Calculated properties

Q: What does HSE06 hybrid DFT give for ScGaF6 (R-3)?
A: The calculated direct gap E_g,dir is 9.181 eV.

Task: estimate the DFT (PBEsol) result for beta-aluminum titanate (Cmcm) (+1.2% biaxial strain parallel to (001)).
Answer: directionally averaged hole effective mass (harmonic mean) 0.993 m0, strain energy 3.218 meV per atom and avg. in-plane stress (+ = tension) 4.455 GPa